First-principles data

- H interstitial near the amorphous ZrO2/amorphous Al2O3 interface, within amorphous ZrO2, 3.3 Å off interface 1, attached to 1 O in charge state q = +1, to 2 Zr in charge state q = -1: TASK (remark: one site in one model; shallow levels aren't counted) most stable defect charge state with the Fermi energy at the amorphous ZrO2 valence-band edge 1 e, stable charge state with the Fermi level at the conduction band minimum of a-ZrO2 -1 e